monoclinic HfO2 in P21/c, Ca on Hf's site next to W on Hf's site, charge -1, spin 1/2, about C1 symmetry, nucleus: O with 1 W at 1.90 Å, 1 Hf at 2.07 Å and 1 Ca at 2.38 Å, 1.9 Å from the atom with the most spin by HSE06 hybrid DFT (remark: the sign means little, as η is near 1) → quadrupolar coupling constant χ of oxygen-17 -3.14 MHz, η 0.94
alpha-Al2O3 in R-3c, C on Al's site next to Si on Al's site, charge +1, spin 1/2, about C3 symmetry, nucleus: O with 4 Al at 1.84 to 1.96 Å, 2.57 Å from the atom with the most spin, mean of 3 alike by r2SCAN on HSE06 geometries → quadrupolar coupling constant χ of oxygen-17 2.40 MHz, site spin magnetisation (Voronoi-cell integration) 0.018 electrons
monoclinic zirconia, $\mathrm{Si_{Zr}}$–$\mathrm{Ti_{Zr}}$ pair, charge -1, spin 1/2, about C1 symmetry, nucleus: O with 1 Ti at 2.12 Å and 3 Zr at 2.14 to 2.26 Å, 2.12 Å from the atom with the most spin by r2SCAN on HSE06 geometries → quadrupolar coupling constant χ of oxygen-17 -0.79 MHz, site spin magnetisation (Voronoi-cell integration) 0.016 electrons